* P63mc phase of GaN incorporating 2.7×10²¹ Ge atoms per cm³ in place of 6.25% of its N atoms, regularly spaced neutral dopants, constrained to the pristine r2SCAN cell, no SO coupling: TASK on r2SCAN geometries (remark: not checked against measurements; the valence band edge is ill-defined) calculated mean energy of the minority-spin Ge p level in the gap (above the valence band edge) 0.62 eV, calculated bottom of the minority-spin Ge p level in the gap (above the valence band edge) -0.27 eV, calculated top of the minority-spin Ge p level in the gap (above the valence band edge) 1.12 eV, filling of the minority-spin Ge p level in the gap 100 %, share on Ge of the minority-spin Ge p level in the gap 31 %
* P63mc phase of GaN incorporating 1.2×10²¹ Ge atoms per cm³ in place of 2.78% of its N atoms, regularly spaced neutral dopants, constrained to the pristine r2SCAN cell, no SO coupling: TASK on r2SCAN geometries (remark: not checked against measurements; the valence band edge is ill-defined) calculated mean energy of the minority-spin Ge p level in the gap (above the valence band edge) 1.12 eV, calculated bottom of the minority-spin Ge p level in the gap (above the valence band edge) 0.77 eV, calculated top of the minority-spin Ge p level in the gap (above the valence band edge) 1.62 eV, filling of the minority-spin Ge p level in the gap 67 %, share on Ge of the minority-spin Ge p level in the gap 31 %
* P6_3mc GaN with a substitutional Ge_N concentration of 6.1×10²⁰ cm⁻³ (1.39% of N sites), regularly spaced neutral dopants, constrained to the pristine r2SCAN cell, no SO coupling: TASK on r2SCAN geometries (remark: not checked against measurements) calculated mean energy of the minority-spin Ge p level in the gap (above the valence band edge) 1.13 eV, calculated bottom of the minority-spin Ge p level in the gap (above the valence band edge) 0.90 eV, calculated top of the minority-spin Ge p level in the gap (above the valence band edge) 1.30 eV, filling of the minority-spin Ge p level in the gap 67 %, share on Ge of the minority-spin Ge p level in the gap 30 %